Computed values

compound, system, theory, remark, "core-level Ga 2p3/2 binding energy (from the Fermi level, calibrated to one measured line) [eV]"
"p(2×2)-O/Ir(111) (0.25 ML, fcc hollow)", "Ga atom (bonded to 3 Cl, and to O of the surface) of intact adsorbed GaCl3, at a coverage of 0.98/nm²", r2SCAN ΔSCF on r2SCAN+rVV10 geometries, "its lab check passed, but had no case like this; its calibration, in a metal, may not carry over; at best metastable, as a reacted form is lower", 1117.65